BaCa2Cu (space group Cmcm)
functional: r²SCAN
volume: 38 Å3/atom

monoclinic ordered Ba₀.₅Sr₀.₅Sb₂ (space group Pm, No. 6)
functional: r2SCAN+rVV10
abs(C_Q) for Sr: 13.5 MHz
highest Sr NQR frequency: 2.25 MHz

orthorhombic Co₃Sc₃Zn₈ (space group Immm, No. 71)
functional: r²SCAN
Sc 3d partial density of states at the Fermi level per eV per Sc atom: 0.94
Co 3d partial density of states at the Fermi level per eV per Co atom: 0.60
Zn 3d partial density of states at the Fermi level per eV per Zn atom: 0.011

cubic AuInTi (space group F4̄3m, No. 216)
functional: r²SCAN
calculated bandgap: 0.5 eV

monoclinic Bi₂Na₃O₆Sc (space group C2/m, No. 12)
functional: r²SCAN
volume: 14 Å3/atom

cubic AgAlHfPd (space group F4̄3m, No. 216)
functional: r²SCAN
electronic DOS at the Fermi energy: 0.36 per eV per atom

tetragonal MoZr (space group P4/nmm, No. 129)
functional: r²SCAN
number of interstitial electrons per formula unit: 0.02

rhombohedral C₂CrV (space group R3̄m, No. 166)
functional: r²SCAN
largest local spin moment inside an integration sphere: 1.74 μB

trigonal Bi₂PdPt (space group P3̄m1, No. 164)
functional: r²SCAN
interband ε_2 at 0.5 eV: 60
interband ε_2 at 0.75 eV: 49
interband ε_2 at 1 eV: 41
interband ε_2 at 1.25 eV: 30
interband ε_2 at 1.5 eV: 30
interband ε_2 at 2 eV: 16

delafossite AgCrO₂ (space group R3̄m, No. 166)
functional: r2SCAN with spin–orbit coupling
μ_orb of Cr (spins ∥ c): -0.024 μB
orbital moment μ_L of Cr for spins parallel to the a axis: -0.025 μB

tetragonal Ir₉PdW₂ (space group P4/mmm, No. 123)
functional: r²SCAN
average imaginary part of the interband relative permittivity (800–2500 nm): 64

monoclinic F₆InRu (space group C2/m, No. 12)
functional: r2SCAN+rVV10
effective electron mass at 5° to the [101̄] direction: 25 mₑ
b-axis electron effective mass: 47 mₑ